According to PET-OMAD-S (machine-learned potential), GaAlIn₂N₄ in P3m1 has a formation energy of -0.4 eV per atom.
According to HSE06@PBE, In4Te2SeS in P3m1 (+4.5% biaxial strain in the (0001) plane) has a theoretical band-gap energy of 0.0 eV.
At the PBE+U level, TiWO₄ in Cmmm shows a theoretical band-gap energy of 0.0 eV.
At the GGA-PBEsol level, InGaAsBi in R3m shows a V/N of 30 Å³/atom.
According to GGA-PBE, Fe₁₁ReY in Imm2 has a V/N of 13 Å³/atom.
According to GGA-PBE, AlInPAs in R3m has a V/N of 25 Å³/atom.
According to GGA-PBEsol, a free-standing 2D crystal of Bi₃SbTe₆ (-1.5% equibiaxial in-plane strain) has an electron affinity χ of 4.2 eV.
At the GGA-PBE level, Mn₂CaBaO₆ in P4/mmm (remark: not the ground state; doubtful) shows a mean density of states in a window of roughly ±0.2 eV centred on EF of 0.243 states/eV per atom and a near-EF spin polarization of 87.67 %.
According to PET-OMat-S (machine-learned potential), FeBi₂AlO₆ in R3 has a c44 of 47.73 GPa, a Poisson's ratio (Voigt–Reuss–Hill average) of 0.292, a longitudinal wave velocity of the polycrystalline aggregate of 4.826 km s⁻¹, an isotropic aggregate VS of 2.614 km s⁻¹ and a Debye temperature ΘD from the average sound velocity of 377.9 K.
At the PBE+D3(BJ) level, Sn₃TiS₄Se₄ in P3m1 (uniaxially strained by +1% along [0001]) shows a ⟨ε⊥⟩ of -0.086 %.
According to PET-MAD-S 1.6 (machine-learned potential), hexagonal ZnS has a lowest optical phonon frequency at Γ (imaginary shown as negative) of 69.07 cm-1.
At the r2SCAN meta-GGA level, WC in P6₃mc (+2% isotropic strain within the (0001) plane) shows an a of 3.223 Å, a unit-cell edge length c of 11.47 Å, a ρ of 12.61 g/cm³, a nearest-neighbor distance averaged over all atoms of 2.006 Å, a minimum distance from C to its nearest neighbors of 1.992 Å and a distance from C to its farthest first-shell neighbor of 2.063 Å. In experiments on unstrained WC (α, hexagonal, P-6m2), the density is 15.7 g/cm³ (293 K).
At the r2SCAN+rVV10 level, GeBiGa₃Te₇ in P3m1 (+1.5% isotropic strain within the (0001) plane) shows an a of 4.161 Å, a unit-cell edge length c of 23.26 Å, a ρ of 6.590 g/cm³, a nearest-neighbor distance averaged over all atoms of 2.855 Å, a minimum distance from Ga to its nearest neighbors of 2.736 Å and a distance from Ga to its farthest first-shell neighbor of 3.073 Å.
At the PET-OMat-S (machine-learned potential) level, Mo₂TaTi in P4/mmm shows a V/N of 16 Å³/atom.
At the GGA-PBE level, Zn₃LaSi₂ in P6/mmm shows a Hill shear modulus of 31.24 GPa, a modulus of elasticity (Hill average) of 82.39 GPa, a c11 of 114.8 GPa, a c12 of 47.72 GPa, a c13 of 56.77 GPa and a c33 of 132.1 GPa.
At the GGA-PBEsol level, HfZr3Si4 in Pmmm shows a mean density of states in a window of roughly ±0.2 eV centred on EF of 0.453 states/eV per atom.
At the bond-order (force field) level, Cd₃SeTe₂ in P3m1 (uniaxially strained by -3.6% along [0001]) shows a strain energy of 6.248 meV/atom and a uniaxial stress (tension positive) of -1.653 GPa.
According to vdW-DF-cx, Ta3VS10 in P4mm (at 1 GPa) has a mean density of states in a window of roughly ±0.4 eV centred on EF of 0.496 states/eV per atom and a near-EF spin polarization of 12.40 %.
At the GGA-PBEsol level, 3C-SiC in F-43m shows a theoretical band-gap energy of 1.2 eV. When it is measured, the band gap is 2.2 eV (3C, 298 K).
According to DFT-LDA, Ti₃Hf₂CN₄ in C2/m has an a of 9.667 Å, a unit cell dimension b of 4.322 Å, a unit-cell edge length c of 6.832 Å, a ρ of 9.303 g/cm³, a nearest-neighbor distance averaged over all atoms of 2.133 Å and a lattice parameter β (conventional cell) of 134.7 deg.
At the PET-OMat-S (machine-learned potential) level, Co3Ni4Ge4 in P3m1 (-0.5% biaxial strain in the (11-20) plane) shows a V/N of 12 Å³/atom.
According to DFT-LDA, a free-standing 2D crystal of TaHf₃S₃Se₅ (+0.5% equibiaxial in-plane strain) has an E_vac − EF of 5.3 eV.
At the PBEsol+D3 level, Al₅Cu₄Ag in C2/m shows a mean density of states in a window of roughly ±0.2 eV centred on EF of 0.207 states/eV per atom.
According to r2SCAN meta-GGA, a sheet of NbSe2 (+2.4% biaxial strain in its plane) has a lowest optical phonon frequency at Γ (imaginary shown as negative) of 120.6 cm-1.